Computed values

Calculations on InGa4P3As2 (Imm2) with vdW-DF-cx (remark: doubtful: it includes the strain energy of another functional's geometry) yield a formation energy of -0.3 eV per atom.